DFT results

formula	space group	theory	magnitude of the Al quadrupole coupling constant [MHz]	highest pure quadrupole resonance frequency of aluminum [MHz]	germanium electric field gradient (V$_{zz}$) [×10²¹ V/m²]	η$_{Q}$(Ge)	magnitude of the Ge quadrupole coupling constant [MHz]	highest pure quadrupole resonance frequency of germanium [MHz]
Cu$_{2}$AlGeS$_{4}$	I$\bar{4}$2m	r2SCAN meta-GGA	1.40	0.420	2.62	0.00	12.4	2.07